Co3CuAl4 (P4/mmm) by HSE06 → incompressibility 176 GPa
SrLuCuS3 (No. 63) by PBEsol → incompressibility 64 GPa